Computed values

Task: estimate the DD-PBE0 on HSE06 geometries result for an yttrium dopant on a tin site in rutile SnO₂ (charge +1, spin 1, about C2v symmetry, nucleus: Sn with 6 O at 2.06 to 2.07 Å, 3.7 Å from the atom with the most spin, mean of 2 alike) (remark: the isotropic part lacks core polarization).
Answer: isotropic ¹¹⁹Sn hyperfine coupling a 6.23 MHz and axial ¹¹⁹Sn hyperfine coupling b (A∥ = a + 2b) -0.24 MHz